First-principles data

r2SCAN on HSE06 geometries predicts that a titanium substitutional on gallium (TiGa) in gallium nitride (GaN) (charge 0, spin 1/2, about Cs symmetry, nucleus: Ga with 4 N at 1.94 to 1.95 Å, 3.2 Å from the atom with the most spin, mean of 2 alike) (remark: the isotropic part lacks core polarization; in a test radical the isotropic part was over 25% off the all-electron value) has an isotropic hf interaction constant a of ⁶⁹Ga of 72.6 MHz and an anisotropic part (A∥ − a_iso)/2 of the ⁶⁹Ga hyperfine interaction of 2.14 MHz.